First-principles data

Q: What does RPBE on rescaled rev-vdW-DF2 geometries give for a substitutional Ta impurity at a lattice site 2.1 Å beneath the (110) surface of Mo (remark: the same calculation in rev-vdW-DF2 missed its lab check on pure metals)?
A: The reaction energy ΔE for host + Ta(s) → Ta-substituted host + Mo(s) is -0.50 eV and the segregation energy ΔE_seg referenced to a like site 4.4 Å beneath the surface (negative values favour this site) is 0.03 eV.

Task: estimate the ωB97M-V/SMD//B3LYP-D4 result for the first intermediate in the aqueous cleavage of the Si-O bond of SiF3-OSi(OH)3 (a cluster model of SiO2) by water (helped by H2SO4) (3 further explicit waters, etchant at 1 mol/L, its parts already together, associative path; at this point: adduct).
Answer: bond order (Wiberg) of the Si–O linkage to the departing fragment 0.71, IAO-derived charge of the silicon center 2.06 e and IAO partial charge of the leaving oxygen atom -1.02 e

Task: estimate the r²SCAN on r²SCAN+rVV10 geometries result for one H2 molecule in borosilicate glass (BSG) with 4 B atoms per 15 Si atoms (Si30B8O72 cell) (bottleneck of one cell, ring = 8 Si + 8 O, d(bottleneck center–nearest atom) = 2.09 Å in the unperturbed host, guest–host d_min = 2.41 Å for H···O) (remark: not checked against measurements; the glass is a bond-switching model).
Answer: permeation energy barrier ΔE_perm (top of the easiest pathway through the glass, with the free gas as zero) 0.36 eV and activation energy for diffusion, from the most stable site to the top of the easiest path through the glass 0.39 eV

Task: estimate the r²SCAN+rVV10 result for an Li adatom on free-standing bicrystalline graphene with a pentagon-heptagon tilt boundary, θ = 21.8° (at the first-order saddle point of the penetration path).
Answer: magnitude of z relative to the sheet midplane 0.02 Å, atoms-in-molecules (AIM) charge on Li 0.83 e, r_min(Li–C) 1.64 Å and energy required to deform the sheet 0.72 eV

Q: What does ωB97M-V//ωB97X-D3(BJ) give for the gas-phase dissociative ionization e⁻ + WCp2H → WCpH + Cp⁺ + 2 e⁻ (remark: not checked against measurements)?
A: The 0 K thermochemical limit for the reaction is 13.73 eV.

Task: estimate the r²SCAN-D4//ωB97X-D3(BJ) result for gas-phase NH2⁺ formation via e⁻ + PH2(NH2) → PH2 + NH2⁺ + 2e⁻ (remark: not checked against measurements).
Answer: 0 K thermochemical limit for the reaction 14.04 eV

Task: estimate the DD-PBE0 on HSE06 geometries result for a carbon–silicon divacancy (Va_C–Va_Si) in zinc-blende SiC (3C polytype, charge +1, spin 3/2, about C3v symmetry, nucleus: Si with 4 C at 1.84 to 1.89 Å, 1.84 Å from the atom with the most spin, mean of 6 alike) (remark: a state with opposed spins is lower; not HSE06's ground state; the isotropic part lacks core polarization).
Answer: ²⁹Si isotropic hyperfine coupling constant 9.96 MHz and anisotropic ²⁹Si hyperfine constant b (A∥ = a + 2b) 0.19 MHz

Q: What does scalar-relativistic PBE0 give for the Cl + Co system (two neutral atoms in free space) (lowest-energy state found, with respect to the isolated atoms) (remark: not checked against measurements)?
A: The interaction energy ΔE_int at 0.2 Å is 8737.5 eV, the interaction energy ΔE_int at 0.25 Å is 5465.7 eV, the interaction energy ΔE_int at 0.3 Å is 3569.5 eV, the interaction energy ΔE_int at 0.35 Å is 2398.3 eV, the interaction energy ΔE_int at 0.4 Å is 1660.0 eV and the interaction energy ΔE_int at 0.45 Å is 1189.1 eV.

Q: What does rev-vdW-DF2 give for the reaction Mo(CH3NCH2)(N(CH3)2)* → Mo(N(CH3)2)* + CH3NCH2* on Si-terminated Mo3Si(110) (remark: this method missed its lab check)?
A: The reaction barrier measured from the adsorbed reactant is 1.20 eV.

Task: estimate the B2GP-PLYP-D3(BJ)//ωB97X-D3(BJ) result for the gas-phase DI channel e⁻ + GaOI → 2e⁻ + GaI⁺ + O (remark: not checked against measurements).
Answer: 0 K thermochemical limit for the reaction 12.33 eV

Q: What does DFT (r2SCAN) give for an As DB with one Al, one Ga and one In back bond near the Al2O3/As-terminated In0.5Ga0.5As(001) interface (1.0 Å into the In0.5Ga0.5As from interface 2, the lower As-terminated (001) face of In0.5Ga0.5As against Al2O3, total charge +1, reaction: As-H → bare As + H in a nearby bond) (remark: one path at one site in one model; the bonds that change differ from those named; an end point may not be fully relaxed; more than one step, with one saddle converged; not checked against measurements)?
A: The energy of the transition state relative to the neutral passivated site alone and a hole at the valence edge of In0.5Ga0.5As is 1.56 eV.

Task: estimate the r²SCAN ΔSCF on r²SCAN+rVV10 geometries result for an O atom (bonded to C, and to 2 Rh of the surface) of intact adsorbed acetone on pristine rhodium (111) substrate (adsorption density 1.01 nm⁻²).
Answer: O 1s core-electron binding energy (CEBE) from E_F on a scale anchored to one measured line 530.41 eV

Q: What does r²SCAN molecular dynamics give for one impact of a neutral 15 eV He atom on pristine tungsten (100) surface (incident along the normal, on a line that passes 0.93 Å from W at the top and 1.44 Å from W 1.5 Å below the top, slab at 0 K) (remark: not checked against measurements; one trajectory, not a mean)?
A: The final translational energy E_f of scattered He is 13.00 eV, the E_f/E_i of the scattered He is 86.7 %, the angle of emergence of the backscattered He from the normal is 40 deg and the total scattering angle of reflected He with respect to the incident beam direction is 140 deg.

Q: What does DFT (r2SCAN) give for diffusion of interstitial oxygen in Hf in No. 194 (at the highest-energy saddle point for 3D diffusion, O coordinated by 3 Hf)?
A: The shortest oxygen-hafnium distance is 2.00 Å, the distance from O to the nearest ideal Hf lattice site is 1.82 Å and the jump length λ of the oxygen atom is 2.09 Å.

Task: estimate the r²SCAN with a full core hole result for an O atom (neighbours Ga at 1.85 Å (which has 4 O), Zn at 2.01 Å (4 O), Ga at 2.09 Å (5 O), Zn at 2.21 Å (5 O); 3.75 Å from the defect) at an O vacancy (charge 0; the missing O was bonded to 2 In and 1 Zn; nearest metals In at 1.8 Å, In at 1.8 Å, Zn at 2.9 Å, Zn at 3.4 Å and Ga at 3.6 Å) in amorphous InGaZnO4 (remark: such values missed their lab check; a learned potential made the glass).
Answer: O K-edge XAS onset shift vs. the same atom in the defect-free structure 0.42 eV and O K-edge XANES centroid shift (same atom, with defect minus without) 0.10 eV

Q: What does r²SCAN ΔSCF on r²SCAN+rVV10 geometries give for a C atom (in C9H15Pt; bonded to H, 2 C and Pt, and to Ir of the surface) of the adsorbed product of the step Pt(MeCp)Me3 → C9H15Pt* + H* (Pt(MeCp)Me3 dissociates at a C-H bond of the ring's methyl) on Ir(111), with a quarter layer of O in fcc hollows (2×2) (coverage 0.98 per nm²) (remark: not checked against measurements; the product may have lower forms)?
A: The core-level C 1s binding-energy shift (relative to C bonded to H, 2 C and Pt in gaseous Pt(MeCp)Me3, 1.43, 1.43 and 2.33 Å from its heavy neighbours, after adding the adsorbate-free surface's work function) is 0.03 eV, the initial-state part of the C 1s shift (relative to C bonded to H, 2 C and Pt in gaseous Pt(MeCp)Me3, 1.43, 1.43 and 2.33 Å from its heavy neighbours, after adding the adsorbate-free surface's work function) is 2.06 eV and the final-state (screening) part of the C 1s shift (relative to C bonded to H, 2 C and Pt in gaseous Pt(MeCp)Me3, 1.43, 1.43 and 2.33 Å from its heavy neighbours, after adding the adsorbate-free surface's work function) is -2.03 eV.